Calculated properties

When CdSnS2 (space group P4/nmm, No. 129) is calculated with LDA, the energy of formation is -0.29 eV/atom.
We ran PET-OMAD-S (machine-learned potential) on Ti3CN2 (space group C2/m, No. 12) (chemically ordered, C2/m) and found that its energy of formation is -1.67 eV/atom.
When ordered AlTe0.5Se0.5 (space group P63mc, No. 186) is calculated with PET-OMAD-S+D3(BJ) (machine-learned potential), the energy of formation is -0.37 eV/atom.
We ran MACE-MPA-0 (machine-learned potential) on NbMoSe2Te2 (space group P3m1, No. 156) (remark: doubtful: it includes the strain energy of another functional's geometry) and found that its energy of formation is -0.52 eV/atom.
We ran rev-vdW-DF2 on Ge2SbGaTe5 (space group P3m1, No. 156) and found that its energy of formation is -0.12 eV/atom.
We ran PET-OMat-S (machine-learned potential) on a freestanding sheet of SrBi2Te4 and found that its energy of formation is -0.63 eV/atom.
We ran AM05 on RuNiCu (space group Fmm2) (remark: doubtful: it includes the strain energy of another functional's geometry) and found that its energy of formation is 0.33 eV/atom.
We ran optB88-vdW on ordered Zr0.5Ti0.5Si (space group Pmmn, No. 59) and found that its energy of formation is -0.49 eV/atom.
We ran AM05 on NbMoN2 (space group P3m1, No. 156) (remark: doubtful: it includes the strain energy of another functional's geometry) and found that its energy of formation is -1.04 eV/atom.
When TiGe2 (space group Cmcm) is calculated with PET-MAD-S 1.6 (machine-learned potential), the energy of formation is -0.41 eV/atom.
We ran MS2 on AgLiTa2O6 (space group R3) and found that its energy of formation is -2.42 eV/atom.
We ran LDA on NbVS4 (space group P-6m2) and found that its energy of formation is -1.24 eV/atom.